GGA-PBEsol gives Au2HgSiSSe3 (space group Cm) (remark: doubtful: it relaxed to a cell whose proportions differ from the given one's by over 8%) a ΔH_f of -0.2 eV per atom.
GGA-PBEsol predicts that Cu₃InGa₂Te₆ (space group Cm, monoclinic) has a ΔH_f of -0.2 eV per atom.
GGA-PBEsol gives YRuIr (space group Imma) a ΔH_f of -0.5 eV per atom.
HSE06 hybrid DFT predicts that HfRu₂P₂ (space group I4/mmm, tetragonal) has a ΔH_f of -1.0 eV per atom.
GGA-PBEsol predicts that VCrC (space group P3m1, trigonal) has a ΔH_f of -0.4 eV per atom.
rSCAN gives half-Heusler HfPtPb a ΔH_f of -0.8 eV per atom.
DFT-LDA predicts that Ba₂PdSe (space group R3̄m, rhombohedral) (remark: doubtful: it includes the strain energy of another functional's geometry) has a ΔH_f of -1.1 eV per atom.
HSE06 hybrid DFT gives TaHf2W3 (space group P4/mmm) a ΔH_f of 0.2 eV per atom.
AM05 predicts that TiSn (space group P6₃/mmc, hexagonal) has a ΔH_f of -0.1 eV per atom.
PET-OMat-S (machine-learned potential) predicts that ordered In₀.₅Al₀.₂₅Ga₀.₂₅As₀.₅Sb₀.₅ (space group Pm, monoclinic) has a ΔH_f of -0.2 eV per atom.
mBEEF gives Mg₃SnTe₄ (space group I4̄2m, tetragonal) (remark: doubtful: it includes the strain energy of another functional's geometry) a ΔH_f of -0.7 eV per atom.
PBEsol+D3 gives BaCuSn₃ (space group I4mm, tetragonal) (remark: doubtful: it includes the strain energy of another functional's geometry) a ΔH_f of -0.4 eV per atom.
WC predicts that YCu₄Si₂ (space group I4/mmm, tetragonal) (remark: doubtful: it includes the strain energy of another functional's geometry) has a ΔH_f of -0.2 eV per atom.
DFT-LDA gives InAg₄Sn (space group C2/m, monoclinic) (remark: doubtful: it includes the strain energy of another functional's geometry) a ΔH_f of 0.0 eV per atom.
rSCAN gives TiMoWAl (space group P4mm, tetragonal) a ΔH_f of -0.2 eV per atom.
HSE06 hybrid DFT predicts that PtZn₂Cu (space group Cmmm, orthorhombic) has a ΔH_f of -0.4 eV per atom.
rSCAN predicts that Ti₂CdC (space group P6₃/mmc, hexagonal) has a ΔH_f of -0.7 eV per atom.
PET-OMat-S (machine-learned potential) gives Ga₂AlPSb₂ (space group I4̄m2, tetragonal) a ΔH_f of 0.1 eV per atom.
MS0 gives RuCuAl₄ (space group R3̄m, rhombohedral) a ΔH_f of -0.3 eV per atom.
MACE-MPA-0 (machine-learned potential) predicts that Ta₃In (space group Pm3̄n, cubic) has a ΔH_f of 0.1 eV per atom.
HSE06 hybrid DFT gives Zr4PdAu (space group P4/mmm) a ΔH_f of -0.5 eV per atom.
r2SCAN meta-GGA predicts that TiSiC₂ (space group P3m1, trigonal) (remark: doubtful: it includes the strain energy of another functional's geometry) has a ΔH_f of -0.3 eV per atom.
r2SCAN meta-GGA gives PtGe₂ (space group Fm3̄m, cubic) a ΔH_f of -0.3 eV per atom.
HSE06 hybrid DFT gives TiVGe (space group I4/mmm, tetragonal) (remark: doubtful: it includes the strain energy of another functional's geometry) a ΔH_f of -0.7 eV per atom.
HSE06 hybrid DFT gives ordered Mg₀.₅Zn₀.₅SnP₁.₅Sb₀.₅ (space group P1, triclinic) a ΔH_f of -0.3 eV per atom.
GGA-PBEsol predicts that ordered In₀.₂₅Ga₀.₅Al₀.₂₅Sb (space group C2/m, monoclinic) has a ΔH_f of 0.0 eV per atom.
WC predicts that BaTlS₆I (space group P6̄m2, hexagonal) (remark: doubtful: it includes the strain energy of another functional's geometry) has a ΔH_f of -0.5 eV per atom.
DFT-LDA gives KSrP (space group F4̄3m, cubic) a ΔH_f of -0.7 eV per atom.
HSE06 hybrid DFT gives MgYNi2Bi2 (space group P-3m1) a ΔH_f of -0.5 eV per atom.
vdW-DF predicts that ZrSi₂C₃ (space group Imm2, orthorhombic) has a ΔH_f of -0.1 eV per atom.
optB88-vdW predicts that Ta5NbSi4 (space group P4/m) has a ΔH_f of -0.5 eV per atom.
HSE06 hybrid DFT predicts that CsNaZn2Sb2 (space group P-3m1) has a ΔH_f of -0.4 eV per atom.